Calculated properties

compound; space group; case; method; remark; result
α-Al2O3; R-3c; interstitial Au, net spin 0 μB at charge +1 and 1 μB at charge 0, in a metastable form at charge +1; HSE06 hybrid DFT; one charge is never the lowest (negative U); "ΔQ (+1/0) 3.41 amu^½ Å; largest atomic displacement between the +1 and 0 charge states 0.21 Å"
c-silicon; -; Se_Si–V_Si pair, spin magnetic moments of 2 and 1 μB in charge states 0 and -1, respectively; DD-r2SCAN; the spin is unsure; "ΔQ (0/-1) 2.14 amu^½ Å; largest atomic displacement between the 0 and -1 charge states 0.19 Å"